HSE06 hybrid DFT predicts that monoclinic BeLiAsO₃ (P2₁) has a computed least direct gap of 6.08 eV, a density of 3.28 g/cm³ and an energy above competing phases of 57 meV/atom.